{"formula": "L12 Pd3Au", "sg": "Pm-3m", "xc": "LAK", "calculated electronic band gap [eV]": 0.00}
{"formula": "AuPdAgZr", "sg": "Pmmm, orthorhombic", "xc": "MACE-MPA-0 (machine-learned potential)", "lowest q = 0 optical phonon frequency ν_opt (minus sign if imaginary) [cm⁻¹]": -64.82}
{"formula": "Zr6CSb", "sg": "R-3, rhombohedral", "xc": "GGA-PBEsol", "volume per atom [A^3/atom]": 20.3}
{"formula": "InTl3La6", "sg": "Pmm2, orthorhombic", "xc": "HSE06 hybrid DFT", "calculated electronic band gap [eV]": 0.00}
{"formula": "InGa3AsBi3", "sg": "Amm2, orthorhombic", "case": "under biaxial strain of -0.5% in the (001) plane", "xc": "r2SCAN meta-GGA", "lowest q = 0 optical phonon frequency ν_opt (minus sign if imaginary) [cm⁻¹]": 30.44}
{"formula": "ZnRh3La2", "sg": "R-3m, rhombohedral", "xc": "r2SCAN meta-GGA", "enthalpy of formation [eV atom⁻¹]": -0.75}
{"formula": "YTi2S", "sg": "R3m, rhombohedral", "case": "cell parameters taken from Ti2InS", "xc": "HSEsol", "near-Fermi-level density of states (DOS, window half-width ≈ 0.2 eV) [states/eV per atom]": 0.580, "average electron speed at the Fermi level [10⁵ m/s]": 3.469}
{"formula": "In2Al3N5", "sg": "I-4m2", "xc": "GGA-PBEsol", "lowest q = 0 optical phonon frequency ν_opt (minus sign if imaginary) [cm⁻¹]": 91.57, "mean phonon thermal conductivity κ_ph at a temperature of 300 K [W/mK]": 80.85, "lattice thermal conductivity κ_⊥ (normal to c) at room temperature [W/mK]": 101.1, "average κ_L at room temperature (isotopically pure) [W/mK]": 81.47}
{"formula": "PdRb2F6", "sg": "P-3m1, trigonal", "case": "cell parameters taken from K2PdF6", "xc": "r2SCAN meta-GGA", "static ε_r": 4.7}
{"formula": "Sn2GeSi2", "sg": "R-3m", "xc": "HSE06 hybrid DFT", "volume per atom [A^3/atom]": 26.2}
{"formula": "Ba2TeS", "sg": "P4/mmm, tetragonal", "xc": "GGA-PBEsol", "volume per atom [A^3/atom]": 37.2}
{"formula": "Sn2AgNi2Pd", "sg": "Cmmm, orthorhombic", "xc": "AM05", "near-Fermi-level density of states (DOS, window half-width ≈ 0.4 eV) [states/eV per atom]": 0.511}
{"formula": "Cs2SiS3", "sg": "C2/m, monoclinic", "case": "uniaxial strain ∥ [010]: -2.25%", "xc": "r2SCAN meta-GGA", "static ε_r": 7.1}
{"formula": "W3Ti2", "sg": "R-3m, rhombohedral", "xc": "optB88-vdW", "lowest q = 0 optical phonon frequency ν_opt (minus sign if imaginary) [cm⁻¹]": 142.6}
{"formula": "Cs2SrCdCl6", "sg": "Fm-3m", "xc": "r2SCAN+D4", "calculated direct gap E_g,dir [eV]": 4.974}
{"formula": "In2GaN3", "sg": "P-3m1", "case": "-1% biaxial strain in the (0001) plane", "xc": "PET-OMat-S+D3(BJ) (machine-learned potential)", "volume per atom [A^3/atom]": 11.5}